Compound; System; Functional; Remark; Result
amorphous Si3N4 with surface densities of 4.3 NH2 and 4.3 NH per nm²; "reaction Mo(CO)6 → MoC6O6(NH2)* (in which the surface's Si-N bond parts, with what it took from the surface in brackets) at a full inhibitor layer of butanoic acid (bound by nPrCOOH + NH2* → C4H7O2* + NH3; 4.3 per nm²), simulation cell cross-section 1.16 nm²"; optB88-vdW//r2SCAN+rVV10; "not checked against measurements; its edge-sharing tetrahedra may be unusually reactive; one patch of a glass that a learned potential made; the slab has a lower form"; final-state energy with products adsorbed, relative to reactants at infinite separation 0.58 eV
Al(Me-amd)(CH3)2* dissociation into Al(Me-amd)(CH3)* and CH3* on Al/Ir-terminated IrAl(110); Me-amd: N,N'-dimethylacetamidinate; rev-vdW-DF2; this method puts whole depositions too far uphill; ΔE_rxn (species adsorbed separately) -0.41 eV
bare (0001) face of cobalt; "reaction MoCl5 → MoCl5* (between the inhibitors) at a full inhibitor layer of acetic acid (bound by AcOH → C2H3O2* + ½ H2; 6.8 per nm²), less one molecule per cell,, simulation cell cross-section 1.47 nm²"; r2SCAN+rVV10; "not checked against measurements; other bonds change too; the inhibitors move aside, over an unknown barrier"; final-state energy with products adsorbed, relative to reactants at infinite separation -2.98 eV
reaction Si2H6* → 2 SiH3* on Si-terminated MnP-type RhSi(011) (axes b < a < c); -; optB88-vdW//rev-vdW-DF2; not checked against measurements; ΔE_rxn (species adsorbed separately) -1.44 eV